Formula  Symmetry  Case  Theory  Remark  Result
YCl  -  S substituting for Cl in a sheet, 25% S  DFT (LDA)  doubtful  E_vac − EF 4.14 eV
BiSbTe3  -  lead-for-bismuth substitution in a sheet, 1 of 4 replaced  DFT-PBE  -  E_vac − EF 5.03 eV
CaPd2As2  I4/mmm  -  DFT (LDA)  doubtful: it includes the strain energy of another functional's geometry  formation energy from the elements -0.77 eV atom⁻¹
trigonal PtPd3Te4  P-3m1  (10-10) face, 7.2 Å thick layer  SevenNet-0 (machine-learned potential)  -  surface energy per unit area 0.13 J m-2
tetragonal ZnMg3O4  P4/mmm  (110) face, 6.4 Å thick layer  PBE+D3(BJ)  -  E_vac − E_CBM 2.30 eV
FeCo2Ni  P4/mmm  (110) surface, 5.2 Å film  DFT (LDA)  -  density of states within about 0.2 eV of the Fermi energy 1.438 states/eV per atom; degree of spin polarisation around EF -76.26 %; maximum local spin moment 2.891 μB
triclinic SiGe  P1  neutral interstitial lithium atom, Ge-rich environment, 32 atoms per supercell  MACE-MPA-0 (machine-learned potential)  -  formation enthalpy 0.00 eV
hexagonal PtTe  P63/mmc  -  DFT-PBE  -  density of states within about 0.2 eV of the Fermi energy 0.563 states/eV per atom